DFT results

| Compound | System | Method | Remark | Result |
|---|---|---|---|---|
| interstitial H near the Si(001)/Si<sub>2</sub>N<sub>2</sub>O interface | 5.6 Å into the Si from interface 1, bonded to 2 Si at charge +1, bonded to 1 Si at charge -1 | HSE06 | one site in one model; its depth differs with its charge; this method missed its lab check | effective correlation energy U for defect charge q = 0 -0.28 eV |
| Ga on Si's site near the interface of Si3N4 on the polar faces of GaN | 4.0 Å into the amorphous Si3N4 from interface 1, the Ga face, (0001), of GaN against Si3N4, at a site bonded to 4 N | HSE06 | one site in one model; its rebonding leaves an atom further out short of a bond; involves a charge at which the stack's own anions bond to each other; this method missed its lab check | effective correlation energy U for defect charge q = 0 -0.40 eV |
| N vacancy near the interface of SiO<sub>2</sub> deposited on the polar faces of GaN | 5.9 Å into the GaN from interface 2, the N face, (000-1), of GaN against SiO2, at a site bonded to 4 Ga | HSE06 | one site in one model; not converged with the cell's size; this method missed its lab check | effective correlation energy U for defect charge q = +2 -0.10 eV |
| N on O's site near the interface of Al2O3 on GaN(0001) | 1.1 Å into the amorphous Al2O3 from interface 1, the Ga face, (0001), of GaN against Al2O3, at a site bonded to 2 Al + 1 Ga | HSE06 | one site in one model; includes a wider rearrangement of the stack; not converged with the cell's size; this method missed its lab check | effective correlation energy U for defect charge q = +4 0.54 eV |
| interstitial O near the interface of amorphous HfO2 on amorphous In2O3 | 6.9 Å into the amorphous In2O3 from interface 1, bonded to 2 O at charge +2, bonded to 4 In at charge -2 | HSE06 | one site in one model; its depth differs with its charge; this method missed its lab check | effective correlation energy U for defect charge q = +1 -0.17 eV; effective correlation energy U for defect charge q = 0 1.30 eV; effective correlation energy U for defect charge q = -1 -1.41 eV |
| C interstitial (C_i) near the interface, nitrided SiO<sub>2</sub> on 4H-SiC polar faces | 0.4 Å into the 4H-SiC from interface 1, the Si face, (0001), of 4H-SiC against nitrided SiO2, bonded to 4 Si at charge +2, bonded to 4 Si at charge -2 | HSE06 | one site in one model; the defect moves or rebonds away from this site; this method missed its lab check | effective correlation energy U for defect charge q = 0 0.83 eV; effective correlation energy U for defect charge q = -1 0.61 eV |
| In_Si defect near the interface between amorphous SiO<sub>2</sub> and the amorphous InGaZnO<sub>4</sub> beneath it | 0.9 Å into the amorphous SiO2 from interface 2, at a site bonded to 4 O | HSE06 | one site in one model; includes a wider rearrangement of the stack; involves a charge at which the stack's own anions bond to each other; not converged with the cell's size; this method missed its lab check | effective correlation energy U for defect charge q = 0 0.73 eV |
| Ga on As's site near the interface of Al2O3 on As-terminated GaAs(001) | 1.5 Å into the GaAs from interface 2, the lower As-terminated (001) face of GaAs against Al2O3, at a site bonded to 1 Al + 1 As + 2 Ga | HSE06 | one site in one model; includes a wider rearrangement of the stack; not converged with the cell's size; this method missed its lab check | effective correlation energy U for defect charge q = +1 -0.01 eV; effective correlation energy U for defect charge q = 0 0.34 eV |